DFT results

crystal; system; method; remark; decadic logarithm of the rate coefficient in s⁻¹ for reaction out of the adsorbed state at 250 °C
amorphous SiO2 with 4.1 OH per nm²; "reaction [C4H12NSi]* + Ru(cymene)(chd) → [C4H12NSi]Ru(cymene)* + chd (Ru(cymene)(chd) = (1,3-cyclohexadiene)(p-cymene)ruthenium) at a full inhibitor layer of bis(dimethylamino)dimethylsilane (bound by SiMe2(NMe2)2 + H* → SiC4H12N* + C2H7N; 2.1 per nm²), less one molecule per cell,, 1.45 nm² cell, gas at 10 Pa"; transition-state theory on HSE06-D3(BJ)//r2SCAN+rVV10; "not checked against measurements; from a constrained structure, not a true saddle; one patch of a glass that a learned potential made; the reference layer relaxed to a lower form; the slab has a lower form; the true top may be higher; with estimated vibrations"; -16.1